DFT results

AlVO4 in P2/c, at a pressure of 3 GPa | HSE06+BSE | exciton binding energy (lowest direct state): 0.452 eV | first bright exciton energy E_X: 2.414 eV
CsZnTlF4 in I4mm, +3% strain applied along the [001] axis | r²SCAN | volume per atom: 18.6 Å^3/atom
In7N2P4As in R3m | MACE-MPA-0 (machine-learned potential) (remark: without LO-TO splitting) | highest Γ-point phonon frequency: 507 cm⁻¹
Ge2Bi2STe4 in R3m | r2SCAN+rVV10 (remark: without LO-TO splitting) | highest Γ-point phonon frequency: 209 cm⁻¹